Simulation summary

WTiSi2 (Imm2), neutral Ti vacancy defect (Vac_Ti), 32-atom host supercell, chemical potentials taken from the elemental phases by GGA-PBEsol (remark: doubtful: it includes the strain energy of another functional's geometry) => ΔE_f 2.83 eV
SnSe, (001) film, about 12 Å thick, with S for the outermost Se by LDA => ionisation energy 4.61 eV